Simulation summary

Crystal; Space group; Functional; Remark; Hole effective mass (harmonic mean over directions) [m₀]
AlB3N2P2; R3m; DFT-PBEsol; -; 0.400
MgZnSn4O10; Amm2; DFT-r2SCAN; doubtful; 1.575